Computed values

Formula; Case; Method; Remark; XPS chemical shift of Hf 4f7/2 from the substrate component [eV]
bare, unpassivated (001) surface of the monoclinic polymorph of HfO₂; "surface Hf atom (bonded to 4 O, and to O of the adsorbate; 0.8 Å below the adsorbate-free surface's top heavy atom) beside reacted MeOH (split into CH3O (on Hf) and H (on O)), θ = 0.95 nm⁻²"; HSE06 ΔSCF on r²SCAN+rVV10 geometries; "its lab check passed, but had no case like this; the surface is metastable, as it has a lower form; other products may be lower; less sure for a transition metal in a compound"; -0.34